| Crystal | Symmetry | System | Theory | Volume per atom [Å³ per atom] |
|---|---|---|---|---|
| BaPdGaGe₂ | #107 | - | DFT-r2SCAN | 22 |
| Nb₅B₂P | #140 | - | DFT-PBEsol | 14 |
| ZnCr₂TeSe₃ | #44 | - | DFT-r2SCAN | 22 |
| RbSnAs | #186 | - | r2SCAN+rVV10 | 33 |
| VCr | #65 | non-spin-polarized | DFT-r2SCAN | 12 |
| Tl₂BeGeTe₄ | #121 | - | r2SCAN+rVV10 | 29 |
| LiCu3Ni4O8 | C2/m | - | DFT-r2SCAN | 9 |
| AgTeAt | P41 | - | DFT-r2SCAN | 36 |